DFT results

We ran GGA-PBE on Hg substituting for In (site 2 of 2) in Sc2In2AlGaN6 (Pmm2) (1 in 4) and found that its lattice constant a is 3.170 Å, its lattice constant b is 4.572 Å, its lattice constant c is 9.484 Å, its mean distance from the doped site to its 6 nearest neighbours is 2.408 Å and its change in volume per atom is 1.253 %. When AgCuI2 (P3m1, trigonal) is calculated with GGA-PBEsol, the lattice constant a is 4.320 Å and the lattice constant c is 7.311 Å. When Zr substituting for Ti (Zr_Ti) (next to 3 Ge and 7 Si) in Ti2GeSi3 (C2, monoclinic) (sublattice concentration 1/12) is calculated with GGA-PBE, the lattice constant a is 4.899 Å, the lattice constant b is 8.409 Å, the lattice constant c is 4.974 Å, the mean distance from the doped site to its 10 nearest neighbours is 2.775 Å and the change in volume per atom is 1.477 %. We ran GGA-PBEsol on CdSnO3 (R32, rhombohedral) and found that its lattice constant a is 5.572 Å and its lattice constant c is 14.41 Å. We ran GGA-PBE on Ga substituting for Si (Ga_Si) (site 1 of 2) in CoPtGeSi (Pm, monoclinic) (Ga doping level: 25%) and found that its lattice constant a is 5.414 Å, its lattice constant b is 3.486 Å, its lattice constant c is 6.162 Å, its mean distance from the doped site to its 8 nearest neighbours is 2.639 Å and its change in volume per atom is 1.277 %. We ran rev-vdW-DF2 on PbC2O4 (P-1, triclinic) and found that its lattice constant a is 5.535 Å, its lattice constant b is 5.668 Å and its lattice constant c is 6.842 Å. When Sc substituting for Ca (Sc_Ca) in Li4CaCdGe2 (R-3m, rhombohedral) (sublattice concentration 1/4) is calculated with GGA-PBE, the lattice constant a is 4.588 Å, the lattice constant c is 23.23 Å, the mean distance from the doped site to its 14 nearest neighbours is 2.997 Å and the change in volume per atom is -1.438 %. We ran r²SCAN on HfS2 (I-42d) (remark: doubtful) and found that its lattice constant a is 5.877 Å.